DFT (r2SCAN) gives Nb₃Hf₂Ge₄ (Pnma, no. 62) a Fermi-level density of states of 0.40 per eV per atom.

DFT (r2SCAN) predicts that Pt₆PdHf (P4/mmm, no. 123) has a Fermi-level density of states of 0.85 per eV per atom.

DFT (r2SCAN) gives Al₈Ir₂Mn (Immm, no. 71) a Fermi-level density of states of 0.15 per eV per atom.

r2SCAN+rVV10 gives Bi₂La₄AsS (Imma, no. 74) a Fermi-level density of states of 0.36 per eV per atom.

DFT (r2SCAN) gives CdAuCe (P-62m, no. 189) a Fermi-level density of states of 0.85 per eV per atom.

DFT (r2SCAN) predicts that AuAgCa₂P₂ (P-6m2, no. 187) has a Fermi-level density of states of 0.012 per eV per atom.

DFT (r2SCAN) predicts that AlVMn₂ (P4/mmm, no. 123) has a Fermi-level density of states of 0.38 per eV per atom.

DFT (r2SCAN) gives CuPt₂TiLa (I-4m2, no. 119) a Fermi-level density of states of 0.79 per eV per atom.